{"compound": "rhombohedral perovskite LaNiO3", "method": "DFT (r2SCAN)", "a [Å]": 5.460, "unit-cell edge length c [Å]": 13.09, "measured": "a = 5.453, c = 13.101 Å (trigonal)"}
{"compound": "Pb2CdSeTe2", "space_group": "P-3m1", "system": "bismuth-on-tellurium substitution, sublattice concentration 1/8", "method": "AM05", "remark": "doubtful: it includes the strain energy of another functional's geometry", "ΔE_sub [eV]": 1.44}
{"compound": "SnGeS3", "space_group": "P21/c", "system": "isolated sheet, 2 monolayers", "method": "r2SCAN+rVV10", "mean nearest-neighbour distance [Å]": 2.291, "separation of the outermost nuclei along the surface normal [Å]": 14.38, "avg. interlayer spacing [Å]": 7.103}
{"compound": "Ca2PtAu", "space_group": "Amm2", "system": "neutral Pt-on-Au antisite, 24-atom cell", "method": "HISS", "DOS near E_F (about ±0.4 eV) [states/eV per atom]": 0.293}
{"compound": "Cd2Zn4STe2Se3", "space_group": "Cm", "method": "Stillinger-Weber (force field)", "Voigt–Reuss–Hill shear modulus [GPa]": 32.32, "Hill-averaged Young's modulus [GPa]": 83.51, "highest zone-center phonon frequency of the computed cell [cm^-1]": 410.1, "alloy formation enthalpy from the Cm parent compounds Cd2Zn4STe5 and Cd2Zn4SSe5 [meV per atom]": -0.001, "ν (Hill average)": 0.292, "longitudinal sound speed in the polycrystalline material [km/s]": 4.506}
{"compound": "NiSeO3", "space_group": "Pnma", "system": "neutral nickel vacancy defect, periodic cell with 40 atoms", "method": "DFT-PBEsol", "remark": "not the ground state", "total magnetic moment per cell [Bohr magnetons]": 12, "maximum site-projected spin moment [Bohr magnetons]": 1.535}
{"compound": "intermetallic Mg7YZn5", "space_group": "Cm", "system": "neutral zinc-on-magnesium antisite defect (next to 7 Mg, 1 Y and 6 Zn), periodic cell with 26 atoms", "method": "DFT (r2SCAN)", "mean outward displacement of first-shell atoms from the defect site [Å]": -0.042, "maximum change in position of a host atom [Å]": 0.137}
{"compound": "Cu2ZnSiS3Te", "space_group": "Cc", "method": "SevenNet-0 (machine-learned potential)", "average volume per atom [Å^3/atom]": 20.4}
{"compound": "In4AlP4Sb", "space_group": "Imm2", "system": "(010) facet, 8.4 Å thick layer", "method": "N12", "valence band maximum below the vacuum level [eV]": 4.42}
{"compound": "Cd3Zn2Te5", "space_group": "I-4m2", "method": "DFT (r2SCAN)", "formation energy per atom [eV/atom]": -0.55}
{"compound": "lanthanum titanium manganese boride (La2TiMn3B4)", "space_group": "C222", "method": "DFT-PBEsol", "formation energy per atom [eV/atom]": -0.24}
{"compound": "rutile TiO2", "space_group": "P42/mnm", "system": "(110) surface, 6.5 Å film", "method": "DFT (r2SCAN)", "electron affinity (EA) [eV]": 5.05, "measured": "TiO2 (rutile, P42/mnm): electron affinity 4 eV (single crystal, derived from Au barrier height, assuming effective mass 9 m0, Au Schottky barrier)"}